1. monoclinic Hg1 S4 Sn1 Tl2 in C2: TASK hole effective mass m_h* harmonically averaged over directions 0.673 m0